Task: estimate the PBE result for MoHfO4 (P2_1, #4).
Answer: theoretical band-gap energy 0.00 eV

Q: What does MACE-MPA-0 (machine-learned potential) give for ZnMg3Si2O8 (R-3m, #166)?
A: The Voigt–Reuss–Hill shear modulus is 99.01 GPa, the E_Hill is 247.4 GPa, the elastic constant C11 is 295.9 GPa, the elastic constant C12 is 102.5 GPa, the elastic constant C13 is 90.00 GPa and the elastic constant C33 is 325.2 GPa.